According to hybrid DFT (HSE06), MgIrF6 (R-3) has a theoretical band-gap energy of 2.1 eV. At the r2SCAN+rVV10 level, Rb2Po (Fm-3m) shows a mean atoms-in-molecules (AIM) charge on Rb of 0.75 e and a mean atoms-in-molecules (AIM) charge on Po of -1.50 e. According to DFT (r2SCAN), Y3Ru2Ga9 (Immm) has a ρλ product along the least favorable axis of 71.3 ×10⁻¹⁶ Ω m². At the DFT (r2SCAN) level, Rb3Pb2PaO6 (P-3m1) shows an average QTAIM atomic volume of Rb of 25.6 Å^3, an average QTAIM atomic volume of Pb of 31.9 Å^3, an average QTAIM atomic volume of Pa of 15.6 Å^3 and an average QTAIM atomic volume of O of 16.2 Å^3. According to DFT (r2SCAN), CsLi2F3 (Cmcm) has a DOS effective mass md* of the conduction band of 0.57 m₀, a 300 K effective density of conduction-band states NC of 1.1e+19 cm^-3, an energy offset of the second conduction band from the first of 1.22 eV, a mh* of 11 m₀, a density-of-states mass md* for holes of 12 m₀ and an effective density of states for holes at T = 300 K of 9.8e+20 cm^-3. At the DFT (r2SCAN) level, CsTlW2O8 (P-3m1) shows a ΔEf of -2.0 eV per atom. At the DFT (r2SCAN) level, AuZn3Ga (P21) shows a mean atoms-in-molecules (AIM) charge on Au of -0.93 e, a mean atoms-in-molecules (AIM) charge on Zn of 0.26 e and a mean atoms-in-molecules (AIM) charge on Ga of 0.14 e. At the r2SCAN + spin-orbit coupling level, Hf2ZrSe6 (C2/m) shows a spin-orbit split-off energy of 0.51 eV, a spin-splitting energy ΔE (VB) of 0.00 meV, a valence-band linear Rashba/Dresselhaus spin-splitting coefficient of 0.00 eV Å, a spin splitting ΔCB of 0.00 meV and a SOC-induced spin-splitting parameter α (conduction band) of 0.00 eV Å. According to DFT (r2SCAN), SrCrMnP2 (I-4m2) has a theoretical band-gap energy of 0.0 eV. At the r2SCAN+U level, BaFe2(P2O7)F2 (Pmmn) shows an electron effective mass along the a axis of 7.7 m₀, an effective electron mass in the b direction of 25 m₀ and an effective electron mass in the c direction of 40 m₀. According to DFT (r2SCAN), Y3Cu2Ga4 (C2/m) has an interband imaginary permittivity ε″ at 3 eV of 9.9 and an interband imaginary permittivity ε″ at 5 eV of 9.7. According to DFT (r2SCAN), La2Cu4GaSn3 (P-4m2) has a calculated density of 7.71 g/cm³. According to DFT (r2SCAN), DyIr2Si2 (P4/nmm) has a cell volume per atom of 17 Å^3/atom. According to DFT (r2SCAN), Sr2Au15Sb2 (R-3m) has an Au 5d electron count per atom (filled states) of 9.8, an Au 5d-band center vs. EF (occupied states) of -4.46 eV, a Sb 5s electron count per atom (filled states) of 1.8, a Sb 5s-band center vs. EF (occupied states) of -9.50 eV, a Sb 5p electron count per atom (filled states) of 3.5 and a Sb 5p-band center vs. EF (occupied states) of -3.66 eV. According to DFT (r2SCAN), Dy3Pd2Ga9 (Immm) has an absorption cross section per unit volume of a small sphere in water from 400 to 700 nm of 11 μm²/μm³ and an absorption cross section per unit volume of a small sphere in water from 700 to 1350 nm of 3.5 μm²/μm³. At the DFT (r2SCAN) level, HfIn (C2/m) shows an unscreened Drude plasma frequency ħω_p of 4.52 eV, a smallest principal value of unscreened ħω_p of 3.50 eV, a position of the lowest plasmon resonance of 13.70 eV, a fraction of incident sunlight absorbed by an opaque specimen of 42 %, a T_vis of a 10 nm film of 20 % and a hyperbolic bandwidth of 0.00 eV. According to DFT (r2SCAN), Na3U3SnS8 (R-3m) has a theoretical band-gap energy of 0.0 eV. According to r2SCAN+rVV10, VOF3 (P21/c) has a b-axis hole mass mh,b of 2.0 m₀ and a m* of holes at 2° from the a-axis of 13 m₀. At the DFT (r2SCAN) level, Mg5CuIn4 (P4/mmm) shows a mean atoms-in-molecules (AIM) charge on Mg of 1.46 e, a mean atoms-in-molecules (AIM) charge on Cu of -1.92 e and a mean atoms-in-molecules (AIM) charge on In of -1.35 e. At the DFT (r2SCAN) level, CsTlBe2F8 (C2/m) shows a cell volume per atom of 16 Å^3/atom. At the r2SCAN+rVV10 level, La2AsICl (P3m1) shows a cell volume per atom of 33 Å^3/atom. At the DFT (r2SCAN) level, La3Rh2Si3 (Cmcm) shows a lightness (L*) of 74, a redness (a*) of 0.00, a yellowness (b*) of 3 and a C* (CIELAB color) of 3. According to r2SCAN+rVV10, PtTiF6 (C2/m) has an elastic stiffness constant C11 of 34.7 GPa, an elastic stiffness constant C12 of 28.9 GPa, an elastic stiffness constant C13 of 27.5 GPa, an elastic stiffness constant C22 of 122 GPa, an elastic stiffness constant C23 of 40.6 GPa and an elastic stiffness constant C33 of 48.8 GPa. At the r2SCAN shifted to the HSE06 gap level, NaCuScCl5 (C2/c) shows a photon energy at which the direct absorption coefficient reaches 1 μm⁻¹ of 3.29 eV, a theoretical onset energy in excess of the band gap Eg of 0.13 eV, a photon energy at which the direct absorption coefficient reaches 10 μm⁻¹ of 3.46 eV, an α at 589 nm (direct transitions only) of 0.00 per μm and an ideal solar cell efficiency for a 0.5 μm thick absorber with direct absorption only of 2.5 %.